First-principles data

full-Heusler Ru2TaAl / r²SCAN / elastic constant (C11): 472 GPa / elastic constant (C12): 156 GPa / elastic constant (C44): 145 GPa
orthorhombic Hg2GeO4 [Fddd, orthorhombic] / r²SCAN / elastic constant (C44): 8.7 GPa / elastic constant (C55): 42.0 GPa / elastic constant (C66): 13.3 GPa
Sc8Ru2Ag [Imm2] / r²SCAN / elastic constant (C44): 14.9 GPa / elastic constant (C55): 22.9 GPa / elastic constant (C66): 34.4 GPa
monoclinic ordered CaHf0.5Zr0.5P2 [P2/m, monoclinic] / r²SCAN / elastic constant (C44): 71.4 GPa / elastic constant (C55): 70.8 GPa / elastic constant (C66): 62.6 GPa / elastic constant (C15): -20.6 GPa / elastic constant (C25): 20.7 GPa / elastic constant (C35): 0.0 GPa